compound; space group; theory; remark; ΔE_mix vs. P3̄m1 ZrAu₂CuZn₂ and P3̄m1 HfAu₂CuZn₂ [meV atom⁻¹]
HfZrAu4Cu2Zn4; C2/m; GGA-PBEsol; doubtful: the cell and its end members may not have kept one structure; 0.414